1. CuNi2Co (P4mm), (110) slab, 7.1 Å film: EAM (force field) surface energy 1.83 J/m2
2. B3Sb2As (Imm2), (100) slab, 7.2 Å film: optB86b-vdW (remark: doubtful: it includes the strain energy of another functional's geometry) surface energy 1.42 J/m2